DFT results

When a Pb-on-Al substitution (next to 3 Al and 11 Li) in monoclinic Al4Li5 [#12] (substituted fraction x = 1/32) is calculated with DFT-r2SCAN, the lattice parameter along the a axis is 7.741 Å, the lattice parameter b is 4.465 Å, the unit cell dimension c is 8.413 Å, the ⟨d⟩ from the doped site to its 14 NNs is 3.010 Å and the relative change in volume per atom is 0.905 %.